Computed values

* amorphous InGaZnO4 (cooled at 270 K/ps), Ga atom (bonded to 4 O; 2.61 Å from the defect) at interstitial H (charge -1; as H on metal; nearest metals Zn at 1.6 Å, Ga at 2.4 Å, Ga at 2.6 Å, Zn at 3.3 Å and Zn at 3.4 Å): r2SCAN meta-GGA (remark: not checked against measurements; a learned potential made the glass; usually not the lowest form at this charge; includes a lasting rearrangement of the glass; without the cell's charged background, about 0.2 eV higher per unit of positive charge; with the core hole its sign may differ) Ga 1s binding energy shift without final-state effects, relative to the Ga average in the defect-free film 0.03 eV, initial-state Ga 1s core-level shift (CLS) from the same atom's binding energy in the pristine structure -0.13 eV